When the reaction O-SiMe2Cl* + NH3 → O-SiMe2(NH2)* + HCl (co-reactant's ligand exchange; following O-H* + SiMe2Cl2 → O-SiMe2Cl* + HCl; the grafted Si is bonded to one O of the surface) on SiO2(101) (α-cristobalite, 4.9 single silanols/nm²) (simulation cell of area 1.63 nm²) is calculated with rev-vdW-DF2//r2SCAN+rVV10 (remark: r2SCAN+rVV10 missed its lab check on barriers; a higher saddle may lie on the way), the transition-state energy above the adsorbed reactants is 0.80 eV, the E_TS relative to the separated reactants is 0.12 eV, the activation energy of the back reaction from an intermediate is 0.65 eV and the overall E_a (max. rise from any state to a later state, incl. desorption) is 1.01 eV.